First-principles data

| crystal | symmetry | system | theory | remark | result |
|---|---|---|---|---|---|
| intermetallic Ru$_{3}$Al$_{2}$Sn | P$\bar{3}$m1, trigonal | - | DFT (PBEsol) | - | calculated E$_{g}$ 0.00 eV |
| Ga$_{3}$Ir$_{3}$TiHf$_{2}$Mg$_{3}$ | Imm2, orthorhombic | (001) biaxial strain, ε = +2.4% | DFT (PBEsol) | doubtful | static dielectric constant κ 37.3 |